First-principles data

crystal, case, method, remark, energy change from the isolated neutral dangling bond and gaseous H₂O to the final state [eV]
near-interface Ge DB (three O back bonds) in nitrided GeO₂ on Ge(001), "5.1 Å into the amorphous GeO2 from interface 1, total charge 0, reaction: Ge• + H2O → Ge-OH + H", HISS, "one path at one site in one model; the released atom ends up bonded, not free; an end point may not be fully relaxed; the path dips below its end; not checked against measurements", -0.14